Computed values

At the r²SCAN+rVV10 level, cation-anion co-doped m-ZrO2 (P21/c), La on 12.5% of cation sites, F on 6.25% of anion sites (cell and ions relaxed to zero stress, single Zr28La4O60F4 SQS cell) (remark: not checked against measurements) shows a smallest of the three pseudocubic lattice parameters of 5.246 Å, an intermediate pseudocubic lattice constant of 5.247 Å and a long-axis lattice parameter of the pseudocubic cell of 5.405 Å.

At the DD-RSH-CAM level, a vanadium-on-Zr substitution in tetragonal zirconium(IV) oxide (remark: a charge may not be stable; this method missed its lab check on levels) shows a zero-phonon line (ZPL) for electron capture at q = 0 of 3.67 eV, a relaxation energy E_rel (electron capture, initial charge 0) of 1.64 eV, an avg. phonon energy (e⁻ capture at q = 0) of 76 meV, a lower bound on the Huang–Rhys factor S for electron capture in charge state 0 of 21.6, a classical CC-diagram barrier to nonradiative electron trapping by a defect of charge 0 of 0.63 eV and a PL band maximum ħω_max for radiative capture of a CBM electron in charge state 0 of 2.03 eV.

At the TASK on r²SCAN+rVV10 geometries level, a short-circuited Mo(110)/Hf0.5Zr0.5O2(001)/Mo(110) capacitor with a polar Pca2_1 film (abrupt single-domain model, ordered alloy of 8 cation layers, bcc Mo coherently strained to the film, cubic fluorite as the polarization reference, 1/2 ML of N added at the top interface (1 ML = one per outermost cation)) (remark: not checked against measurements; such voltages were far off in lab checks, mostly with the wrong sign) shows a top-minus-bottom electron barrier asymmetry at D = 0, expressed as a voltage of -0.02 V.

According to HSE06 on r²SCAN geometries, an In atom (bonded to 5 O; 3.39 Å from the defect) at an O vacancy holding two H (charge 0; as two H on metals; the missing O was bonded to 2 Ga and 1 Zn; nearest metals Ga at 1.9 Å, Zn at 2.1 Å, Ga at 2.2 Å, In at 3.4 Å and Ga at 3.7 Å) in low-density a-InGaZnO4 model with ρ = 5.24 g·cm⁻³ (remark: such values missed their lab check, which had only other elements; a learned potential made the glass) has a nuclear quadrupole interaction constant C_Q(¹¹⁵In) of -286 MHz.

At the PBE0-D3(BJ)//ωB97X-D3(BJ) level, the gas-phase dissociation MoCl4(OMe) → MoCl3(OMe) + Cl (remark: not checked against measurements) shows a bond dissociation energy at 0 K of 2.38 eV.

At the rev-vdW-DF2//r²SCAN+rVV10 level, the reaction O-H* + SiH3Me → O-SiH2Me* + H2 (SiH3Me = methylsilane) on amorphous Al2O3 with 7.2 OH per nm² (1.11 nm² cell) (remark: r2SCAN+rVV10 missed its lab check on barriers; a higher saddle may lie on the way; one patch of a glass that a learned potential made; other bonds change too; the slab has a lower form) shows an ETS − E(separated reactants) of 0.34 eV.

According to PBEsol (partly with r²SCAN force constants) + T-matrix and Boltzmann transport, Si on Al's site in zinc-blende AlAs (F-43m) (charge +1, no free-carrier scattering) (remark: the same calculation in r2SCAN missed its lab check on dopants that give free carriers; the defect's scattering is probably a little low) has a phonon thermal conductivity at room temperature and a defect density of 1 × 10¹⁷ cm⁻³ of 70.5 W m-1 K-1, a 300 K lattice thermal conductivity at a defect density of 1E18 cm-3 of 70.3 W m-1 K-1, a phonon thermal conductivity at room temperature and a defect density of 1 × 10¹⁹ cm⁻³ of 68.6 W m-1 K-1, a κ_latt(300 K) at a defect concentration of 1×10²⁰ cm⁻³ of 57.2 W m-1 K-1 and a 300 K lattice thermal conductivity at a defect density of 1E21 cm-3 of 32.5 W m-1 K-1.

According to r²SCAN+rVV10, 4-atom palladium nucleus on α-cristobalite SiO2(101) bearing 4.9 single (non-geminal) silanols per nm² (best structure from the search, no reaction with the substrate) (remark: this method missed its lab check; may include a change of the surface itself) has a binding energy per atom relative to isolated adatoms (positive = bound) of 0.86 eV, a binding energy per atom relative to free atoms (positive = bound) of 2.32 eV and a fragmentation energy into adsorbed clusters of 2 and 2 atoms of 2.41 eV.